DFT (r2SCAN) predicts that β-MoSi2 [P6222] has an electron effective mass in the ab plane of 0.42 m_e and a c-axis electron effective mass of 0.52 m_e.
DFT (r2SCAN) gives LaNiGe3 [Cmmm] an electron occupation of the 4s subshell per germanium atom of 1.4, an occupied Ge 4s band center relative to the Fermi level of -8.73 eV, an electron occupation of the 4p subshell per germanium atom of 2.7 and an occupied Ge 4p band center relative to the Fermi level of -3.23 eV.
DFT (r2SCAN) predicts that Ba8IrAg2Au [P2/m] has a Ba 5d PDOS at E_F (states/eV/Ba atom) of 0.66, an Ir 5d PDOS at E_F (states/eV/Ir atom) of 0.11, an Ag 4d PDOS at E_F (states/eV/Ag atom) of 0.015 and an Au 5d PDOS at E_F (states/eV/Au atom) of 0.019.
DFT (r2SCAN) predicts that Sr2CaCu3O6 [P4/mmm] has an elastic constant C11 of 222 GPa, an elastic constant C12 of 75.9 GPa, an elastic constant C13 of 45.1 GPa, an elastic constant C33 of 154 GPa, an elastic constant C44 of 23.9 GPa and an elastic constant C66 of 77.0 GPa.
DFT (r2SCAN) gives ScInAl₂ [P4/mmm, No. 123] a zz component of the Sc electric-field-gradient tensor in its principal axis system of -0.31 ×10²¹ V/m², a scandium electric field gradient (EFG) asymmetry parameter of 0.00, an absolute value of eQV_zz/h at the scandium nucleus of 1.67 MHz, a Sc NQR frequency ν_NQR (highest line) of 0.358 MHz, a zz component of the In electric-field-gradient tensor in its principal axis system of 9.07 ×10²¹ V/m² and an indium electric field gradient (EFG) asymmetry parameter of 0.00.
DFT (r2SCAN) predicts that monoclinic potassium tetrafluoroargentate(II) has a B/G ratio of 2.38, a v_l of 3.88 km/s, a speed of sound (transverse waves) of 2.01 km/s, a mean sound speed of 2.26 km/s, a Debye temperature of 260 K and a minimum lattice contribution to the thermal conductivity of 0.66 W/m·K.
r²SCAN+U predicts that CoHPO₄·H₂O [R3̄, No. 148] has a volume magnetization μ_0M of 0.12 T.
DFT (r2SCAN) gives indium orthoniobate (InNbO₄) [Pnc2, No. 30] an electron effective mass along b of 2.1 m_e, a c-axis electron effective mass of 3.6 m_e and a conduction-band effective mass along a of 4.9 m_e.
DFT (r2SCAN) predicts that W₂NiIr [Pmmm, No. 47] has an absorption cross section per particle volume (C_abs/V) for a small sphere immersed in water, 400 to 700 nm of 9.6 μm²/μm³ and an absorption cross section per particle volume (C_abs/V) for a small sphere immersed in water, 700 to 1350 nm of 3.5 μm²/μm³.
DFT (r2SCAN) predicts that Sc₂MnSn₂ [C2/m, No. 12] has a formation energy per atom of -0.50 eV/atom.
DFT (r2SCAN) predicts that Sc₈As₃Te₄Se [R3̄m, No. 166] has a L* of 61, a CIE a* of 0.00, a CIELAB b* (+ yellow, − blue) of 1 and a CIELAB chroma C* of 1.
r²SCAN+U gives Sr3ZrV2O9 [C2] a mean Bader atomic volume of strontium of 15.9 Å^3, a mean Bader atomic volume of zirconium of 9.5 Å^3, a mean Bader atomic volume of vanadium of 6.7 Å^3 and a mean Bader atomic volume of oxygen of 12.8 Å^3.
DFT (r2SCAN) predicts that La₃CrWO₆S₃ [P6₃/m, No. 176] has an absolute value of eQV_zz/h at the oxygen nucleus of 2.30 MHz, an O NQR frequency ν_NQR (highest line) of 0.622 MHz, a zz component of the S electric-field-gradient tensor in its principal axis system of -5.25 ×10²¹ V/m², a sulfur electric field gradient (EFG) asymmetry parameter of 0.50, an absolute value of eQV_zz/h at the sulfur nucleus of 8.80 MHz and a S NQR frequency ν_NQR (highest line) of 4.58 MHz.
DFT (r2SCAN) predicts that Ag₆Au₅Sb [Immm, No. 71] has a formation energy per atom of -0.03 eV/atom.
DFT (r2SCAN) predicts that ZrNb₂Tc₃ [P4/mmm, No. 123] has a plasma frequency of 5.75 eV, an rms Fermi velocity ⟨v_F²⟩^(1/2) of 7.68 ×10⁵ m/s, a ρλ of 12.3 ×10⁻¹⁶ Ω m², a minimum plasma energy ħω_p of 5.17 eV, a maximum plasma frequency of 6.02 eV and a ρλ product along the best axis of 11.6 ×10⁻¹⁶ Ω m².
r²SCAN shifted to the HSE06 gap predicts that ordered Hg₀.₅Cd₀.₅O [C2/m, No. 12] has a long-wavelength refractive index of 2.20, a clamped-ion dielectric permittivity ε(∞) of 4.85, a 589 nm refractive index of 2.33, a birefringence Δn at long wavelengths of 0.353, a birefringence at 589 nm of 0.397 and a direct absorption onset at α = 1 μm⁻¹ of 2.55 eV.